Calculated properties

Na substituting for Hf in HfZrCN (space group R3m) (1 in 7) was studied in DFT-PBE, where its substitution energy equals 4.0 eV.
A Sn-for-Ga substitution (site 2 of 2) in ordered In0.2Ga0.4Al0.4As (space group Imm2) (on 1 of 6 sublattice sites) was studied in PET-OMat-S (machine-learned potential), where its substitution energy equals 0.8 eV.
An Al-for-Ge substitution in Ge2Ta (space group P3212) (on 1 of 18 sublattice sites) was studied in MACE-MPA-0 (machine-learned potential), where its substitution energy equals -0.3 eV.
A N-for-P substitution in ordered AlP0.5As0.5 (space group P-4m2) (on 1 of 8 sublattice sites) was studied in DFT-PBE (remark: doubtful: it includes the strain energy of another functional's geometry), where its substitution energy equals 0.1 eV.
A Co-for-Na substitution in rocksalt FNa (on 1 of 16 sublattice sites) was studied in DFT-PBE (remark: doubtful), where its substitution energy equals 5.0 eV.
A N-for-O substitution (site 2 of 7) in LaO9Ta3 (space group C2/m) (on 1 of 18 sublattice sites) was studied in DFT-PBEsol, where its substitution energy equals 5.4 eV.
Within PBE+D3(BJ), a Hg-for-Al substitution (next to 1 Al and 3 S) in ordered AlSe0.5S0.5 (space group P-6m2) (on 1 of 16 sublattice sites) is found to have a substitution energy of 1.8 eV.
Sn substituting for In (site 5 of 5) in In5AlP4As2 (space group Cm) (1 in 15) was studied in DFT-PBE (remark: doubtful), where its substitution energy equals 0.8 eV.
Within PET-OMAD-S (machine-learned potential), Zn substituting for Sb (site 2 of 2) in GeBi2Sb2Te7 (space group P3m1) (1 in 6) (remark: doubtful: it includes the strain energy of another functional's geometry) is found to have a substitution energy of 0.0 eV.
Within DFT-PBE, an Ag-for-Zn substitution in O4SiZn2 phase II (on 1 of 8 sublattice sites) is found to have a substitution energy of 3.8 eV.
Nb substituting for Mo in WMoS4 (space group P-6m2) (under +2% of biaxial strain in the (0001) plane, 1 in 4) was studied in DFT-r2SCAN (remark: doubtful: it includes the strain energy of another functional's geometry), where its substitution energy equals -0.5 eV.
Within DFT-r2SCAN, an Al-for-Si substitution in β-N4Si3 (on 1 of 12 sublattice sites) is found to have a substitution energy of 1.4 eV.
A P-for-Si substitution in wurtzite CSi (on 1 of 18 sublattice sites) was studied in DFT-r2SCAN (remark: doubtful: it includes the strain energy of another functional's geometry), where its substitution energy equals 2.7 eV.
An In-for-Al substitution in AlO3Sc (space group R3c) (on 1 of 8 sublattice sites) was studied in r2SCAN+rVV10 (remark: doubtful: it includes the strain energy of another functional's geometry), where its substitution energy equals 4.7 eV.
Within DFT-PBEsol, a Pd-for-Cu substitution in stannite-type CdCu2SnTe4 (on 1 of 8 sublattice sites) is found to have a substitution energy of 0.1 eV.
Within MACE-MPA-0 (machine-learned potential), a vanadium-for-Ti substitution in ordered Hf0.5Ti0.5Se2 (space group P-3m1) (on 1 of 4 sublattice sites) (remark: doubtful: it includes the strain energy of another functional's geometry) is found to have a substitution energy of 1.4 eV.
Within revTPSS, an In-for-Sn substitution (site 2 of 2) in Ge2Sn (space group P3m1) (on 1 of 8 sublattice sites) (remark: doubtful: it includes the strain energy of another functional's geometry) is found to have a substitution energy of 0.4 eV.
Within DFT-PBEsol, B at a substitutional site in cubic diamond (C) (on 1 of 54 sublattice sites) (remark: doubtful) is found to have a substitution energy of 1.2 eV.
Within DFT-PBEsol, Ag at a substitutional site in fcc In (on 1 of 27 sublattice sites) is found to have a substitution energy of 0.3 eV.
A Sr-for-Y substitution in AlO3Y (space group Imma) (on 1 of 8 sublattice sites) was studied in PET-OMat-S (machine-learned potential), where its substitution energy equals 2.8 eV.
Within DFT-r2SCAN, an As-for-Se substitution in a sheet of GaSe (on 1 of 18 sublattice sites) (remark: doubtful) is found to have a substitution energy of 1.7 eV.
A S-for-As substitution in ordered KMgSb0.5As0.5 (space group C2/c) (on 1 of 4 sublattice sites) was studied in MACE-MPA-0 (machine-learned potential), where its substitution energy equals -1.0 eV.
Within PET-MAD-S 1.6 (machine-learned potential), a Zn-for-In substitution in CuAu-I ordered In0.5Ga0.5As (space group P-4m2) (on 1 of 8 sublattice sites) is found to have a substitution energy of 0.3 eV.
Within DFT-r2SCAN, a Sn-for-Al substitution in AlMgO4Sc (space group R3m) (+0.5% biaxial strain in the (0001) plane (indexed on the ordered cell), 1 in 4) (remark: doubtful: it includes the strain energy of another functional's geometry) is found to have a substitution energy of 6.3 eV.
An Al-for-Mg substitution in ordered CsMgBr1.5I1.5 (space group P-6m2) (on 1 of 6 sublattice sites) was studied in DFT-PBEsol, where its substitution energy equals 2.5 eV.
O substituting for S in FeIn2S4 (space group I41/amd) (1 in 16) was studied in DFT-PBEsol, where its substitution energy equals -1.0 eV.
Within DFT-PBEsol, a Pd-for-Co substitution in fluorite-type CoSi2 (on 1 of 8 sublattice sites) (remark: doubtful: it includes the strain energy of another functional's geometry) is found to have a substitution energy of 0.7 eV.
A Sb-for-Se substitution (site 4 of 10) in Cd8HgS2Se10Zn3 (space group P1) (on 1 of 10 sublattice sites) was studied in MACE-MPA-0 (machine-learned potential), where its substitution energy equals 1.6 eV.
A N-for-O substitution in MgO6ReSr2 (space group Fm-3m) (on 1 of 24 sublattice sites) was studied in DFT-PBE, where its substitution energy equals 2.9 eV.
A S-for-As substitution (site 2 of 3) in ordered In0.4Al0.6As (space group Cm) (on 1 of 15 sublattice sites) was studied in PET-MAD-S 1.6 (machine-learned potential), where its substitution energy equals -0.5 eV.
Within DFT-PBEsol, a Hf-for-In substitution (site 2 of 3) in ordered In0.6Ga0.2Al0.2Sb (space group R3m) (on 1 of 12 sublattice sites) (remark: doubtful) is found to have a substitution energy of 1.1 eV.
Fe substituting for V in HfVS4 (space group P-3m1) (1 in 4) was studied in MACE-MPA-0 (machine-learned potential) (remark: doubtful: it includes the strain energy of another functional's geometry), where its substitution energy equals 1.8 eV.